DFT results

We ran r²SCAN on Cr2MnRu (Pmmm) and found that its formation energy is -0.02 eV per atom.
When MgCoPt2 (P4/mmm) is calculated with r²SCAN, the formation energy is -0.48 eV per atom.
We ran r2SCAN+rVV10 on TaRhSe4 (Pmn21) and found that its formation energy is -0.79 eV per atom.
When Y2Cu2B2CN (P4mm) is calculated with r²SCAN, the formation energy is -0.73 eV per atom.
When KLiSeCl6 (P312) is calculated with r2SCAN+rVV10, the formation energy is -1.25 eV per atom.
We ran r²SCAN on Zr2ZnAl (P4/mmm) and found that its formation energy is -0.38 eV per atom.
When RbNaLiAs (R3m) is calculated with r2SCAN+rVV10, the formation energy is -0.55 eV per atom.
When Mg3Pt2Zn2 (C2/m) is calculated with r²SCAN, the formation energy is -0.54 eV per atom.
When NaFeP2O8 (P-1) is calculated with r2SCAN+U, the formation energy is -2.07 eV per atom.
When Mg2AgZnGa (P21/m) is calculated with r²SCAN, the formation energy is -0.12 eV per atom.
When CaHf4Se8 (R-3m) is calculated with r2SCAN+rVV10, the formation energy is -1.63 eV per atom.
We ran r²SCAN on MgPa4O10 (I4/m) and found that its formation energy is -3.75 eV per atom.
When LiEu2RhN2 (Pmmm) is calculated with r²SCAN, the formation energy is -0.80 eV per atom.
When BaNiMo2O8 (R-3) is calculated with r2SCAN+U, the formation energy is -2.13 eV per atom.
When ZrTaTe4 (P-3m1) is calculated with r2SCAN+rVV10, the formation energy is -0.70 eV per atom.
We ran r2SCAN+rVV10 on Ba2CdThTe5 (Cmc21) and found that its formation energy is -1.55 eV per atom.
When Cu3Te2 (P-421m) is calculated with r²SCAN, the formation energy is -0.07 eV per atom.
When KSrIrH6 (F-43m) is calculated with r²SCAN, the formation energy is -0.64 eV per atom.
We ran r²SCAN on Pd5SbP (P4/mmm) and found that its formation energy is -0.47 eV per atom.
We ran r2SCAN+rVV10 on RbCoNpS3 (P21/m) and found that its formation energy is -1.43 eV per atom.
We ran r2SCAN+rVV10 on silver monoiodide (P63mc) and found that its formation energy is -0.27 eV per atom. In experiments on AgI (phase not stated), the formation enthalpy is -62 kJ/mol (298 K).
When MnAl2I2Br6 (C2/m) is calculated with r2SCAN+U+rVV10, the formation energy is -1.13 eV per atom.
We ran r2SCAN+U on NiCo2SiO4 (Cm) and found that its formation energy is -1.53 eV per atom.
We ran r²SCAN on MnFe3Co4 (P4/mmm) and found that its formation energy is -0.23 eV per atom.